According to r2SCAN meta-GGA, a neutral C-site vacancy (site 5 of 6) in Nb3WSi2C6 (space group P3m1) (36-atom simulation cell) has an average outward displacement of the defect's nearest neighbors of -0.168 Å and a maximum displacement of a host atom from its unrelaxed position of 0.458 Å. At the r2SCAN meta-GGA level, a neutral Nb-site vacancy (site 3 of 3) in Nb5Ir7 (space group Pmm2) (24-atom simulation cell) shows an average outward displacement of the defect's nearest neighbors of -0.045 Å and a maximum displacement of a host atom from its unrelaxed position of 0.373 Å. According to r²SCAN+D3(BJ), a neutral I vacancy (site 3 of 3) in Y2I3 (space group C2/m) (30-atom cell) has an average outward displacement of the defect's nearest neighbors of -0.023 Å and a maximum displacement of a host atom from its unrelaxed position of 0.100 Å. According to r2SCAN meta-GGA, a neutral P-on-As antisite (site 2 of 2) in Ga6NP3As2 (space group Pm) (24-atom cell) has an average outward displacement of the defect's nearest neighbors of -0.052 Å and a maximum displacement of a host atom from its unrelaxed position of 0.054 Å. At the r2SCAN meta-GGA level, a neutral Ga vacancy in Ti5GaSb2 (space group I4/mcm) (32-atom cell) shows an average outward displacement of the defect's nearest neighbors of -0.037 Å and a maximum displacement of a host atom from its unrelaxed position of 0.051 Å. At the r2SCAN meta-GGA level, a neutral Ni-on-Pd antisite (next to 2 Ni, 2 Pd and 8 Pt) in Pt4Pd3Ni (space group C2/m) (32-atom cell) shows an average outward displacement of the defect's nearest neighbors of -0.041 Å and a maximum displacement of a host atom from its unrelaxed position of 0.123 Å. At the r2SCAN meta-GGA level, a neutral Pt-site vacancy in V6PtNi (space group Pm-3) (32-atom simulation cell) shows an average outward displacement of the defect's nearest neighbors of -0.070 Å and a maximum displacement of a host atom from its unrelaxed position of 0.074 Å. At the r2SCAN meta-GGA level, a neutral Mg-site vacancy (site 4 of 4) in Mg4CdTe5 (space group Cm) (30-atom simulation cell) shows an average outward displacement of the defect's nearest neighbors of -0.166 Å and a maximum displacement of a host atom from its unrelaxed position of 0.262 Å.